crystal; symmetry; system; theory; result; experiment
BaCaNi; No. 11; -; PBEsol; "polycrystalline shear modulus in the Voigt-Reuss-Hill approximation 7.44 GPa; Hill Young's modulus EH 19.59 GPa; isotropic Poisson ratio (VRH) 0.317; speed of sound (longitudinal, polycrystalline) 2.647 km s⁻¹; transverse acoustic velocity vT in polycrystalline form 1.369 km s⁻¹; Debye characteristic temperature from elastic data 142.3 K"; -
ZrMoSe₄; No. 59; -; r2SCAN+rVV10; electronic DOS in a window of about ±0.4 eV centered on the Fermi energy 0.538 states/eV per atom; -
Zn₃Al₂S₅Se; No. 146; (0001) in-plane biaxial strain of -1.5%, no out-of-plane cell relaxation; r2SCAN; "elastic strain energy 3.683 meV/atom; average in-plane stress (σxx + σyy)/2 (tensile > 0) -1.909 GPa"; -
In3GaP2Sb2; Cm; at 2 GPa; r2SCAN; V/N 28 Å³/atom; -
ScAlN₂; No. 65; -; PET-OMAD-S (machine-learned potential); K0 219 GPa; -
Nb; Fddd; -; r2SCAN; "unit-cell parameter a 2.740 Å; b lattice parameter 5.418 Å; c-axis length 9.892 Å; volumetric mass density 8.404 g/cm3; average nearest-neighbour interatomic distance 2.740 Å"; Nb (Im-3m): density 8.5 g/cm³ (298 K)
ScCuSnS₃; No. 11; -; r2SCAN; reciprocal of the direction-averaged inverse hole effective mass 0.615 mₑ; -
Ga₂AlAs₃; No. 36; -; r2SCAN; formation energy per atom -0.5 eV per atom; -